Simulation summary

We ran DFT-PBEsol on MgZnCd4O6 (space group Cm) and found that its average distance from Zn to its 4 nearest neighbors is 1.972 Å and its average distance from Cd to its 4 nearest neighbors is 2.204 Å.
We ran HSE06@PBE on Al2GaInP4(11-20) (space group P3m1, No. 156) (9.8 Å film) and found that its calculated band gap Eg is 2.24 eV.